First-principles data

| formula | system | method | remark | change in total energy per unit area [meV/Å²] | change in the vacuum-to-vacuum electrostatic potential difference, Δ(φ_above − φ_below) [V] | change in valence band offset (HfS2 VBM minus polar-layer VBM) [eV] | change in conduction band offset (HfS2 CBM minus polar-layer CBM) [eV] | change in the mean on-site electrostatic potential of HfS2 referenced to that of the polar layer [V] |
|---|---|---|---|---|---|---|---|---|
| monolayer HfS2 on a polar monolayer of CuBiP2S6 | √3×√3 on 1×1 cells, rotated by 30°, the polar layer strained to fit, as the polar layer's dipole switches from away from HfS2 to toward it | rev-vdW-DF2 | not checked against measurements | -1.05 | 0.608 | -0.314 | -0.299 | 0.342 |